{"formula": "double perovskite La₂MgGeO₆", "case": "point defect Mg_La⁰, 30-atom cell", "xc": "HSE06", "calculated widest gap near the Fermi level [eV]": 5.617, "calculated gap between filled and empty levels [eV]": 0.000, "net spin moment of the cell [μB]": 1, "largest spin moment on one atom [μB]": 0.162}
{"formula": "diphosphorus trisulfide (P₂S₃)", "sg": "Pmn2₁", "case": "isolated sheet, 3 layers", "xc": "HSE06+D3", "ionization potential [eV]": 6.70}
{"formula": "NiCo₃La₂Si₄", "sg": "P4̄m2", "case": "point defect Ni_Co⁰ (site 1 of 3), 30-atom cell, from the pure elements", "xc": "r²SCAN+rVV10", "remark": "doubtful: it includes the strain energy of another functional's geometry", "formation energy [eV]": -0.40}
{"formula": "NbTiHfN₃(112̄0) surface", "sg": "P3m1", "case": "7.7 Å film", "xc": "HSEsol+SOC", "remark": "doubtful: it includes the strain energy of another functional's geometry", "surface energy [J/m2]": 2.78}
{"formula": "YSc2Ag3S6", "sg": "P31m", "xc": "r2SCAN", "transverse speed of sound in a polycrystal [km/s]": 2.242, "elastic Debye temperature [K]": 269.5}
{"formula": "GaMg₃Ca₂", "sg": "R3̄m", "case": "point defect Ga_Mg⁰, 24-atom cell, from the pure elements", "xc": "r²SCAN+D4", "remark": "doubtful: it includes the strain energy of another functional's geometry", "formation energy [eV]": -0.62}
{"formula": "Sn₂NbS₄Se₂", "sg": "C2/m", "case": "isolated sheet, 3 layers", "xc": "r²SCAN+D3(BJ)", "cleavage energy [J/m2]": 0.32}
{"formula": "GaIn₂Ag₃Se₆", "sg": "C2", "case": "point defect Pb_In (site 1 of 3), 1 in 4", "xc": "LMBJ", "remark": "doubtful", "net spin moment of the cell [μB]": 1}
{"formula": "Sn4SeSTe2", "sg": "Pm", "xc": "r2SCAN", "formation energy [eV/atom]": -0.34}
{"formula": "Pt2Si", "sg": "I4/mmm", "case": "Ag substituting for Si, 1 in 8", "xc": "mBEEF", "remark": "doubtful: it includes the strain energy of another functional's geometry", "substitution energy [eV]": 3.46}
{"formula": "BaCaLa", "sg": "P4/nmm", "case": "neutral La vacancy, 24-atom cell", "xc": "AM05", "density of states within about 0.4 eV of the Fermi level [states/eV per atom]": 1.344}
{"formula": "RhCo₂PdO₆", "sg": "R3", "xc": "PBEsol", "calculated band gap [eV]": 0.00}